Calculated properties

* cubic Al<sub>3</sub>Sc (scandium trialuminide) in No. 221, L12 phase, triaxial (hydrostatic) tensile loading: DFT (r2SCAN) (remark: not checked against measurements; approximate; only a few wavevectors were tested) true stress at the first instability (by a soft phonon) 14.9 GPa, engineering mean linear strain at the first instability 11.1 %